DFT results

formula & system & method & remark & ¹⁷O C_Q magnitude (mean of the 6 sites with 2 In and 1 Ga neighbors) [MHz] & size of the quadrupole coupling C_Q of ¹⁷O (mean over the 8 sites where it's bonded to 2 In, 1 Ga and 1 Zn) [MHz] & ¹⁷O C_Q magnitude (mean of the 3 sites with 2 In and 2 Zn neighbors) [MHz] & ¹⁷O C_Q magnitude (mean of the 3 sites with 3 In and 1 Ga neighbors) [MHz] & ¹⁷O C_Q magnitude (mean of the 4 sites with 1 In and 2 Ga neighbors) [MHz] & size of the quadrupole coupling C_Q of ¹⁷O (mean over the 7 sites where it's bonded to 1 In, 1 Ga and 1 Zn) [MHz] \\
\hline
non-crystalline InGaZnO$_4$ & O atom (of those within 4 Å) whose 1s level changes most at an O vacancy (charge 0) & r2SCAN meta-GGA & such values missed their lab check; a learned potential made the glass; some sites may ionize in a larger cell; some sites include a lasting rearrangement of the glass & 4.24 & 3.05 & 2.61 & 2.62 & 5.11 & 4.70 \\